Computed values

crystal, system, theory, remark, segregation energy from the same sort of site in bulk CuAl2 (negative if bound) (most stable site) [eV]
θ-CuAl2 (101)[010] symmetric tilt grain boundary with Mn replacing Cu, 1.08 solutes per nm² of boundary, RPBE, not checked against measurements; a lower structure of the clean boundary exists; the solute's site lies off the boundary plane, -0.08